Calculated properties

SrLa2O4 (Fd-3m), Sr-on-La antisite (SrLa), in the growth that favours it most; r2SCAN with HSE06 band edges (remark: further charges may be stable); defect formation energy with E_F halfway between the VBM and CBM -0.45 eV
KNaPt(CN)4·3H2O (Cc); r2SCAN+rVV10 shifted to the HSE06 gap; direct absorption coefficient at 589 nm 19 per μm
NaCuTiS3 (Pnma), Mn dopant on a Cu site (MnCu), in the growth that favours it most; r2SCAN with HSE06 band edges (remark: further charges may be stable); formation energy E_f of the defect with charge +1 for a Fermi level at the top of the valence band -0.03 eV; formation energy E_f of the defect with charge 0 for a Fermi level at the top of the valence band 0.70 eV
Mn3Ni3Sn2 (R3m); r2SCAN+SOC; anisotropy constant K -0.094 MJ/m³; E_MCA -0.022 meV per magnetic atom
BaMn2As2 (I4/mmm); r2SCAN+SOC; Mn orbital moment for magnetization along the c axis 0.017 μB; local orbital moment on Mn for spin quantisation along the a axis 0.014 μB
HfMoCr (Imma); r²SCAN (remark: The state that began with all its spins parallel has lost its moments, and lies 49 meV per spin above this order in r2SCAN, which is far less than parallel spins do in the model. So its spins don't follow the model, and none of these values can be relied on); mean spins by Hirshfeld partitioning (Cr) 1.90 μB
Bi4Te3S3 (R3m), free carriers (electrons); HSE06+SOC; thermoelectric power (TEP) at 600 K with doping of 1e+18 per cubic centimetre -5 uV/K; thermoelectric power (TEP) at 600 K with doping of 1e+19 per cubic centimetre -51 uV/K
Y4Cu3Al (Pmm2); r²SCAN; E_above_hull 42 meV atom⁻¹; crystal binding energy relative to isolated atoms 4.23 eV per atom; DOS(E_F) 0.78 per eV per atom; bare electronic specific heat coefficient γ 14.80 mJ/(mol K²)
ZrCoRu2C (P4/mmm); r2SCAN+SOC; Zr orbital moment for magnetization along the c axis -0.006 μB; local orbital moment on Co for spin quantisation along the a axis 0.019 μB
FeNi8Si2 (Immm); r2SCAN+SOC; m_orb(Fe) for M ∥ b 0.049 μB; local orbital moment on Fe for spin quantisation along the a axis 0.051 μB
Cd3Te2Se (Cc); r2SCAN+rVV10; Cd root mean square displacement (1D RMSD) at 0 K 0.049 Å; Te root mean square displacement (1D RMSD) at 0 K 0.043 Å; Se root mean square displacement (1D RMSD) at 0 K 0.046 Å
Cs2LiIrCl6 (P-3m1); r2SCAN+rVV10; Ir-site V_zz 0.54 ×10²¹ V/m²; (V_xx − V_yy)/V_zz at the Ir site 0.00; Ir quadrupolar coupling constant C_Q (absolute value) 10.7 MHz; position of the highest-frequency peak in the iridium NQR spectrum 5.37 MHz
Cu3Se2 (P-421m); r²SCAN; energy of the lowest plasmon mode 17.31 eV; spectral extent of optical hyperbolicity 0.00 eV
monazite-type ThSiO4, free carriers (electrons); HSE06+SOC (remark: The electrons are so heavy that they may hop rather than move in bands, which the calculation assumes); thermoelectric power (TEP) at 600 K with doping of 1e+18 per cubic centimetre -820 uV/K; thermoelectric power (TEP) at 600 K with doping of 1e+19 per cubic centimetre -622 uV/K; thermoelectric power (TEP) at 600 K with doping of 1e+20 per cubic centimetre -424 uV/K; thermoelectric power (TEP) at 600 K with doping of 1e+21 per cubic centimetre -226 uV/K
MgFeIr4Ga2 (P4/mmm); r²SCAN; Ir-site V_zz -1.05 ×10²¹ V/m²; (V_xx − V_yy)/V_zz at the Ir site 0.65; Ir quadrupolar coupling constant C_Q (absolute value) 20.7 MHz; position of the highest-frequency peak in the iridium NQR spectrum 11.0 MHz
In0.25Al0.6875Ga0.0625N/AlxGa1−xN (x = 0.25) heterojunction (substrate: GaN(10−10)); HSE06+SOC (remark: the electron barrier from the first layer into the second missed its lab check); CBO (second layer − the first layer) 0.285 eV
CuMgInTe3 (Cm), Mn dopant on a Mg site (MnMg), in the growth that favours it most; r2SCAN+rVV10 with HSE06 band edges; defect formation energy with E_F halfway between the VBM and CBM 0.03 eV
Zr3CuAu2Al3 (P-62m), 197Au Mössbauer spectrum; r²SCAN; quadrupolar splitting for Au -2.16 mm/s; Au-site V_zz -20.4 ×10²¹ V/m²; (V_xx − V_yy)/V_zz at the Au site 0.00
TaFeNiRh (Pmmm); r2SCAN+SOC; local orbital moment on Fe for spin quantisation along the a axis 0.055 μB; local orbital moment on Ni for spin quantisation along the a axis -0.005 μB; local orbital moment on Rh for spin quantisation along the a axis 0.010 μB; m_orb(Fe) for M ∥ b 0.043 μB
CaNi3(CO3)4 (R32), at 300 K; r2SCAN+U; % of heat-carrying phonon scattering from 4ph processes 27; percentage of lattice thermal conductivity from wave-like tunnelling 17
NbNi2Ir (Pmmn); r²SCAN; Ir-site V_zz 16.4 ×10²¹ V/m²; (V_xx − V_yy)/V_zz at the Ir site 0.28; Ir quadrupolar coupling constant C_Q (absolute value) 324 MHz; position of the highest-frequency peak in the iridium NQR spectrum 164 MHz
La3Zn3Si (Imm2); r²SCAN; Si-site V_zz -1.74 ×10²¹ V/m²; (V_xx − V_yy)/V_zz at the Si site 0.18
Sc3Co2 (P-3m1); r²SCAN (remark: The state that began with all its spins parallel has lost its moments, and lies 17 meV per spin above this order in r2SCAN, which is far less than parallel spins do in the model. So its spins don't follow the model, and none of these values can be relied on); mean spins by Hirshfeld partitioning (Co) 0.69 μB
CaB4O6F2 (P-1), at 300 K; r²SCAN; median lifetime of phonons carrying heat along the best-conducting direction 1.5 ps